herzenbergite (SnS), (1 1 0) surface plane, 5.7 Å film
functional: LDA
IP: 5.6 eV
experiment: SnS (Pnma): ionisation energy = 4.71 eV (single crystal, 300 K, XPS)

tetragonal ZrOS (1 0 0), 3.6 Å film
functional: HSE06@PBE
IP: 7.0 eV

rhombohedral In4GaSb5 (11-20) (R3m), 4.6 Å film
functional: PBE
IP: 4.8 eV

3C-SiC (1 1 0) (F-43m), 18.6 Å film, hydrogen-capped
functional: PBE
IP: 5.1 eV

ScAlN2 (I41/amd), (001) surface, 8.4 Å film
functional: RPBE
IP: 3.6 eV

monoclinic SrCa3O4 (0 1 0) (C2/m), 6.9 Å film
functional: PBE+D3
IP: 3.5 eV

rhombohedral YAlO3 (11-20) (R-3c), 10.5 Å film
functional: PBE
IP: 6.7 eV

rhombohedral MgHgSe2 (11-20) (R3m), 10.7 Å film
functional: PBEsol
IP: 5.7 eV

monoclinic Pb5SnO6 (Pm), 2D sheet, 2 layers
functional: LDA
remark: doubtful
IP: 4.0 eV

WSTe, 2D sheet
functional: PBE
remark: doubtful
IP: 5.7 eV

Hf2SSe3 (C2/m), sheet, 1 layer
functional: r2SCAN
IP: 5.9 eV

tetragonal B2Te5 (1 0 0) (I4/m), 7.6 Å film
functional: HSE06
IP: 5.4 eV